Simulation summary

When non-defect In-O bond near the interface of a-In3GaZn2O8 covered by a-Al2O3 (3.3 Å into the amorphous In3GaZn2O8 from interface 2, total charge 0, reaction: In-O + H2O → In-OH + H-O) is calculated with r2SCAN + transition-state theory with a kT/h prefactor (remark: one path at one site in one model; an end point may not be fully relaxed; not checked against measurements), the log10 of the zero-point-corrected forward rate per second (at 125 °C) is 10.2, the log10 of the zero-point-corrected forward rate per second (at 400 °C) is 11.5, the log10 of the zero-point-corrected reverse rate per second (at 125 °C) is 5.7 and the log10 of the zero-point-corrected reverse rate per second (at 400 °C) is 8.9.
When a Si dangling bond backed by two C and one N near the nitrided SiO2/4H-SiC(11-20) interface (0.6 Å into the 4H-SiC from interface 1, total charge 0, reaction: Si-H + NH3 → Si-NH2 + H2) is calculated with RPBE + transition-state theory with a kT/h prefactor (remark: one path at one site in one model; not checked against measurements), the log10 of the zero-point-corrected forward rate per second (at 125 °C) is -26.1, the log10 of the zero-point-corrected forward rate per second (at 400 °C) is -9.9, the log10 of the zero-point-corrected reverse rate per second (at 125 °C) is -37.6 and the log10 of the zero-point-corrected reverse rate per second (at 400 °C) is -16.7.
We ran HSE06 + transition-state theory with a kT/h prefactor on an O vacancy near the interface of SiO2 deposited on the polar faces of GaN (1.2 Å into the amorphous SiO2 from interface 1, the Ga face, (0001), of GaN against SiO2, total charge +1, reaction: H in the O vacancy → the vacancy + H on a nearby anion) (remark: one path at one site in one model; not checked against measurements) and found that its log10 of the zero-point-corrected forward rate per second (at 125 °C) is -17.2 and its log10 of the zero-point-corrected forward rate per second (at 400 °C) is -4.7.
When the Ge_2Si≡Ge• defect near the interface of SiO2 on unstrained Si0.25Ge0.75(001) (0.5 Å into the Si0.25Ge0.75 from interface 2, total charge +1, reaction: Ge-H + H on an anion → bare Ge + H2) is calculated with HISS + transition-state theory with a kT/h prefactor (remark: one path at one site in one model; the same calculation in HSE06 missed its lab check), the log10 of the zero-point-corrected forward rate per second (at 125 °C) is 7.7, the log10 of the zero-point-corrected forward rate per second (at 400 °C) is 10.0, the log10 of the zero-point-corrected reverse rate per second (at 125 °C) is 9.3 and the log10 of the zero-point-corrected reverse rate per second (at 400 °C) is 11.0.
When oxygen vacancy near the a-La2O3/a-SiO2 interface (0.5 Å into the amorphous La2O3 from interface 1, total charge +2, reaction: H in the O vacancy + H on a nearby anion → the vacancy + H2) is calculated with HSE06 + transition-state theory with a kT/h prefactor (remark: one path at one site in one model; more than one step, with one saddle converged; not checked against measurements), the log10 of the zero-point-corrected forward rate per second (at 125 °C) is -31.4 and the log10 of the zero-point-corrected forward rate per second (at 400 °C) is -13.1.
When V_O near the a-SiO2/a-InGaZnO4 interface, model 2 (0.5 Å into the amorphous InGaZnO4 from interface 1, total charge +1, reaction: H in the O vacancy → the vacancy + H on a nearby anion) is calculated with HISS + transition-state theory with a kT/h prefactor (remark: one path at one site in one model; not checked against measurements), the log10 of the zero-point-corrected forward rate per second (at 125 °C) is -16.8, the log10 of the zero-point-corrected forward rate per second (at 400 °C) is -4.4, the log10 of the zero-point-corrected reverse rate per second (at 125 °C) is -5.8 and the log10 of the zero-point-corrected reverse rate per second (at 400 °C) is 2.1.
When a Ge dangling bond back-bonded to three Ge atoms near the GeO2/Ge(001) interface (1.5 Å into the Ge from interface 2, total charge 0, reaction: Ge• + HF → Ge-F + H) is calculated with LC-ωPBE + transition-state theory with a kT/h prefactor (remark: one path at one site in one model; the released atom ends up bonded, not free; more than one step, with one saddle converged; the reactants have a lower arrangement; not checked against measurements), the log10 of the zero-point-corrected forward rate per second (at 125 °C) is 0.6 and the log10 of the zero-point-corrected forward rate per second (at 400 °C) is 5.9.
We ran HSE06 + transition-state theory with a kT/h prefactor on an O vacancy near the interface of orthorhombic Hf0.5Zr0.5O2(100) on amorphous SiO2 (1.8 Å into the amorphous SiO2 from interface 1, total charge 0, reaction: Si-Si + H2O → Si-OH + H-Si) (remark: one path at one site in one model; not checked against measurements) and found that its log10 of the zero-point-corrected forward rate per second (at 125 °C) is -13.4, its log10 of the zero-point-corrected forward rate per second (at 400 °C) is -2.4, its log10 of the zero-point-corrected reverse rate per second (at 125 °C) is -9.9 and its log10 of the zero-point-corrected reverse rate per second (at 400 °C) is -0.4.
When Si dangling bond back-bonded to two N and one O near the Si4O5N2/Si(001) interface (1.9 Å into the amorphous Si4O5N2 from interface 1, total charge 0, reaction: Si-H + H2O → Si-OH + H2) is calculated with HSE06 + transition-state theory with a kT/h prefactor (remark: one path at one site in one model; not checked against measurements), the log10 of the zero-point-corrected forward rate per second (at 125 °C) is -9.4, the log10 of the zero-point-corrected forward rate per second (at 400 °C) is -0.1, the log10 of the zero-point-corrected reverse rate per second (at 125 °C) is -19.0 and the log10 of the zero-point-corrected reverse rate per second (at 400 °C) is -5.8.
We ran LC-ωPBE + transition-state theory with a kT/h prefactor on trivalent Si center back-bonded to two Si atoms and one O atom near the Si(001)/SiO2 interface (1.2 Å into the Si from interface 1, total charge 0, reaction: Si• + HF → Si-F + H) (remark: one path at one site in one model; the released atom ends up bonded, not free; not checked against measurements) and found that its log10 of the zero-point-corrected forward rate per second (at 125 °C) is 1.1, its log10 of the zero-point-corrected forward rate per second (at 400 °C) is 6.1, its log10 of the zero-point-corrected reverse rate per second (at 125 °C) is -12.9 and its log10 of the zero-point-corrected reverse rate per second (at 400 °C) is -2.1.
When oxygen vacancy near the a-HfO2/a-In2O3 interface (0.5 Å into the amorphous In2O3 from interface 2, total charge +1, reaction: H in the O vacancy → the vacancy + H on a nearby anion) is calculated with HSE06 + transition-state theory with a kT/h prefactor (remark: one path at one site in one model; an end point may not be fully relaxed; may include a change elsewhere in the stack; not checked against measurements), the log10 of the zero-point-corrected forward rate per second (at 125 °C) is 0.9 and the log10 of the zero-point-corrected forward rate per second (at 400 °C) is 6.0.
When a threefold-coordinated Si atom with one dangling bond and three O neighbours, near the interface between SiO2 and Si0.75Ge0.25(001) strained to the Si lattice (3.6 Å into the amorphous SiO2 from interface 2, total charge 0, reaction: Si-H → bare Si + H on a nearby anion) is calculated with r2SCAN + transition-state theory with a kT/h prefactor (remark: one path at one site in one model; the same calculation in HSE06 missed its lab check), the log10 of the zero-point-corrected forward rate per second (at 125 °C) is -33.2, the log10 of the zero-point-corrected forward rate per second (at 400 °C) is -14.1, the log10 of the zero-point-corrected reverse rate per second (at 125 °C) is 0.2 and the log10 of the zero-point-corrected reverse rate per second (at 400 °C) is 5.6.
We ran RPBE + transition-state theory with a kT/h prefactor on an O vacancy near the HfO2/SiO2/Si0.75Ge0.25(001) interface (Si0.75Ge0.25 strained to Si) (1.2 Å into the amorphous SiO2 from interface 1, the upper (001) face of Si0.75Ge0.25 against SiO2, total charge 0, reaction: Si-Si + H2 → Si-H + H-Si) (remark: one path at one site in one model; not checked against measurements) and found that its log10 of the zero-point-corrected forward rate per second (at 125 °C) is -14.3, its log10 of the zero-point-corrected forward rate per second (at 400 °C) is -3.0, its log10 of the zero-point-corrected reverse rate per second (at 125 °C) is -17.5 and its log10 of the zero-point-corrected reverse rate per second (at 400 °C) is -4.8.
When non-defect Hf-O bond near the interface of a-InGaZn4O7 covered by a-HfO2 (0.9 Å into the amorphous HfO2 from interface 1, total charge 0, reaction: Hf-O + H2 → Hf-H + H-O) is calculated with HISS + transition-state theory with a kT/h prefactor (remark: one path at one site in one model; the reactants have a lower arrangement; not checked against measurements), the log10 of the zero-point-corrected forward rate per second (at 125 °C) is 10.5 and the log10 of the zero-point-corrected forward rate per second (at 400 °C) is 11.7.
We ran r2SCAN+rVV10 + transition-state theory with a kT/h prefactor on Si dangling bond (two Si and one O back bonds) near the interface of HfO2 on Si(001) with a SiO2 interlayer (0.6 Å into the Si from interface 1, the upper (001) face of Si against SiO2, total charge 0, reaction: Si-H + H′2 → Si-H′ + HH′) (remark: one path at one site in one model; more than one step, with one saddle converged; the same calculation in HSE06 missed its lab check) and found that its log10 of the zero-point-corrected forward rate per second (at 125 °C) is -8.8, its log10 of the zero-point-corrected forward rate per second (at 400 °C) is 0.3, its log10 of the zero-point-corrected reverse rate per second (at 125 °C) is -15.7 and its log10 of the zero-point-corrected reverse rate per second (at 400 °C) is -3.8.
We ran r2SCAN+rVV10 + transition-state theory with a kT/h prefactor on a 2Si+1Ga-backed N dangling-bond trap near Si3N4 on polar-face GaN (1.1 Å into the amorphous Si3N4 from interface 1, the Ga face, (0001), of GaN against Si3N4, total charge 0, reaction: N-H + H′2 → N-H′ + HH′) (remark: one path at one site in one model; not checked against measurements) and found that its log10 of the zero-point-corrected forward rate per second (at 125 °C) is -24.0, its log10 of the zero-point-corrected forward rate per second (at 400 °C) is -8.7, its log10 of the zero-point-corrected reverse rate per second (at 125 °C) is -24.0 and its log10 of the zero-point-corrected reverse rate per second (at 400 °C) is -8.7.
When oxygen vacancy near the a-Al2O3/a-InGaZnO4 interface (2.4 Å into the amorphous InGaZnO4 from interface 1, total charge +2, reaction: H in the O vacancy + H on a nearby anion → the vacancy + H2) is calculated with r2SCAN + transition-state theory with a kT/h prefactor (remark: one path at one site in one model; the reactants have a lower arrangement; not checked against measurements), the log10 of the zero-point-corrected forward rate per second (at 125 °C) is 2.8 and the log10 of the zero-point-corrected forward rate per second (at 400 °C) is 7.2.
We ran RPBE + transition-state theory with a kT/h prefactor on a regular Hf-O bond near the interface of monoclinic HfO2(001) on amorphous SiO2 (0.3 Å into the monoclinic HfO2 from interface 1, total charge 0, reaction: Hf-O + H2O → Hf-OH + H-O) (remark: one path at one site in one model; not checked against measurements) and found that its log10 of the zero-point-corrected forward rate per second (at 125 °C) is -1.8, its log10 of the zero-point-corrected forward rate per second (at 400 °C) is 4.4, its log10 of the zero-point-corrected reverse rate per second (at 125 °C) is 5.1 and its log10 of the zero-point-corrected reverse rate per second (at 400 °C) is 8.6.
We ran HSE06 + transition-state theory with a kT/h prefactor on a Si dangling bond back-bonded to three Si atoms near the Si2N2O/Si(001) interface (1.0 Å into the Si from interface 2, total charge -1, reaction: Si-H + H in a bond of the channel → bare Si + H2) (remark: one path at one site in one model; the bonds that change differ from those named; this method missed its lab check) and found that its log10 of the zero-point-corrected forward rate per second (at 125 °C) is -12.3 and its log10 of the zero-point-corrected forward rate per second (at 400 °C) is -1.7.
When non-defect Al-O bond near the interface of a-InGa3Zn2O8 covered by a-Al2O3 (0.1 Å into the amorphous InGa3Zn2O8 from interface 1, total charge 0, reaction: among the atoms of Al-O + H2, a step that breaks In-O and H-H and forms In-H, Zn-O and O-H) is calculated with HISS + transition-state theory with a kT/h prefactor (remark: one path at one site in one model; a more direct path may be much lower; not checked against measurements), the log10 of the zero-point-corrected forward rate per second (at 125 °C) is 0.9 and the log10 of the zero-point-corrected forward rate per second (at 400 °C) is 6.0.
When a regular In–O bond near the a-Al2O3/bixbyite In2O3(001) interface (0.3 Å into the amorphous Al2O3 from interface 1, total charge 0, reaction: In-O + H2 → In-H + H-O) is calculated with HISS + transition-state theory with a kT/h prefactor (remark: one path at one site in one model; the bonds that change differ from those named; not checked against measurements), the log10 of the zero-point-corrected forward rate per second (at 125 °C) is 9.7 and the log10 of the zero-point-corrected forward rate per second (at 400 °C) is 11.2.
We ran HISS + transition-state theory with a kT/h prefactor on oxygen vacancy near the a-HfO2/a-InGaZnO4 interface (2.0 Å into the amorphous InGaZnO4 from interface 2, total charge 0, reaction: the O vacancy + H2 → 2 H on its cations) (remark: one path at one site in one model; not checked against measurements) and found that its log10 of the zero-point-corrected forward rate per second (at 125 °C) is 1.6, its log10 of the zero-point-corrected forward rate per second (at 400 °C) is 6.4, its log10 of the zero-point-corrected reverse rate per second (at 125 °C) is -2.9 and its log10 of the zero-point-corrected reverse rate per second (at 400 °C) is 3.8.
When a Ga DB backed by three N atoms near the interface of SiO2 with the polar faces of Al0.25Ga0.75N (0.6 Å into the Al0.25Ga0.75N from interface 1, the metal face, (0001), of Al0.25Ga0.75N against SiO2, total charge 0, reaction: Ga• + H2 → Ga-H + H) is calculated with r2SCAN + transition-state theory with a kT/h prefactor (remark: one path at one site in one model; the H2 is bound to the site; the released atom ends up bonded, not free; not checked against measurements), the log10 of the zero-point-corrected forward rate per second (at 125 °C) is -0.6, the log10 of the zero-point-corrected forward rate per second (at 400 °C) is 5.1, the log10 of the zero-point-corrected reverse rate per second (at 125 °C) is 2.2 and the log10 of the zero-point-corrected reverse rate per second (at 400 °C) is 6.8.
When an oxygen vacancy (V_O) in the vicinity of the β-Ga2O3(-201)/amorphous Al2O3 interface (3.1 Å into the amorphous Al2O3 from interface 1, total charge +1, reaction: H in the O vacancy → the vacancy + H on a nearby anion) is calculated with HISS + transition-state theory with a kT/h prefactor (remark: one path at one site in one model; the reactants have a lower arrangement; not checked against measurements), the log10 of the zero-point-corrected forward rate per second (at 125 °C) is -25.9 and the log10 of the zero-point-corrected forward rate per second (at 400 °C) is -9.8.
When an ordinary bond between two As atoms in the near-interface region of Al2O3 on (001)-oriented, As-terminated In0.5Ga0.5As (1.2 Å into the In0.5Ga0.5As from interface 1, the upper As-terminated (001) face of In0.5Ga0.5As against Al2O3, total charge 0, reaction: among the atoms of As-As + H2O, a step that breaks As-Al and O-H and forms As-H) is calculated with r2SCAN+rVV10 + transition-state theory with a kT/h prefactor (remark: one path at one site in one model; a more direct path may be much lower; not checked against measurements), the log10 of the zero-point-corrected forward rate per second (at 125 °C) is 9.6, the log10 of the zero-point-corrected forward rate per second (at 400 °C) is 11.2, the log10 of the zero-point-corrected reverse rate per second (at 125 °C) is 1.2 and the log10 of the zero-point-corrected reverse rate per second (at 400 °C) is 6.2.
When the dangling orbital on indium coordinated by two P and one O in the vicinity of the interface that HfO2 forms with the In-terminated (001) surface of InP (0.9 Å into the InP from interface 2, the lower cation-terminated (001) face of InP against HfO2, total charge +1, reaction: In-H + H in a bond of the channel → bare In + H2) is calculated with r2SCAN + transition-state theory with a kT/h prefactor (remark: one path at one site in one model; the bonds that change differ from those named; the reactants have a lower arrangement; not checked against measurements), the log10 of the zero-point-corrected forward rate per second (at 125 °C) is 9.2 and the log10 of the zero-point-corrected forward rate per second (at 400 °C) is 10.9.
We ran HISS + transition-state theory with a kT/h prefactor on an N vacancy near the interface of Al2O3 on GaN(0001) (0.9 Å into the GaN from interface 2, the N face, (000-1), of GaN against Al2O3, total charge +2, reaction: H in the N vacancy → the vacancy + H on a nearby anion) (remark: one path at one site in one model; not checked against measurements) and found that its log10 of the zero-point-corrected forward rate per second (at 125 °C) is -14.3 and its log10 of the zero-point-corrected forward rate per second (at 400 °C) is -3.0.
We ran HSE06 + transition-state theory with a kT/h prefactor on a Si dangling bond (backed by two Si and one O) near the interface of HfO2 on Si(001) (0.6 Å into the Si from interface 2, the lower (001) face of Si against HfO2, total charge 0, reaction: Si-H → bare Si + H in a nearby bond) (remark: one path at one site in one model; this method missed its lab check) and found that its log10 of the zero-point-corrected forward rate per second (at 125 °C) is -20.2, its log10 of the zero-point-corrected forward rate per second (at 400 °C) is -6.4, its log10 of the zero-point-corrected reverse rate per second (at 125 °C) is 7.1 and its log10 of the zero-point-corrected reverse rate per second (at 400 °C) is 9.7.
When trivalent Ge center back-bonded to two Ge atoms and one O atom near the Ge(001)/SiO2 interface (0.6 Å into the Ge from interface 1, total charge 0, reaction: Ge• + H2 → Ge-H + H) is calculated with LC-ωPBE + transition-state theory with a kT/h prefactor (remark: one path at one site in one model; the released atom ends up bonded, not free; not checked against measurements), the log10 of the zero-point-corrected forward rate per second (at 125 °C) is -0.9 and the log10 of the zero-point-corrected forward rate per second (at 400 °C) is 5.0.
When Si dangling bond (two Si and one O back bonds) near the interface of Hf0.5Zr0.5O2 on Si(001) with a SiO2 interlayer (0.6 Å into the Si from interface 1, the upper (001) face of Si against SiO2, total charge 0, reaction: Si• + H2 → Si-H + H) is calculated with r2SCAN+rVV10 + transition-state theory with a kT/h prefactor (remark: one path at one site in one model; the released atom ends up bonded, not free; the same calculation in HSE06 missed its lab check), the log10 of the zero-point-corrected forward rate per second (at 125 °C) is 3.8, the log10 of the zero-point-corrected forward rate per second (at 400 °C) is 7.7, the log10 of the zero-point-corrected reverse rate per second (at 125 °C) is 6.2 and the log10 of the zero-point-corrected reverse rate per second (at 400 °C) is 9.2.
When a Si dangling bond back-bonded to three Si atoms near the Al2O3/Si(001) interface (0.9 Å into the Si from interface 1, the upper (001) face of Si against Al2O3, total charge 0, reaction: Si-H → H in one of that atom's back bonds) is calculated with RPBE + transition-state theory with a kT/h prefactor (remark: one path at one site in one model; the same calculation in HSE06 missed its lab check), the log10 of the zero-point-corrected forward rate per second (at 125 °C) is -6.5, the log10 of the zero-point-corrected forward rate per second (at 400 °C) is 1.7, the log10 of the zero-point-corrected reverse rate per second (at 125 °C) is 5.2 and the log10 of the zero-point-corrected reverse rate per second (at 400 °C) is 8.6.
When a Si DB backed by three N atoms near the interface of Si3N4 with the polar faces of Al0.25Ga0.75N (1.0 Å into the amorphous Si3N4 from interface 2, the N face, (000-1), of Al0.25Ga0.75N against Si3N4, total charge 0, reaction: Si• + H2 → Si-H + H) is calculated with HSE06 + transition-state theory with a kT/h prefactor (remark: one path at one site in one model; not checked against measurements), the log10 of the zero-point-corrected forward rate per second (at 125 °C) is 7.6 and the log10 of the zero-point-corrected forward rate per second (at 400 °C) is 10.0.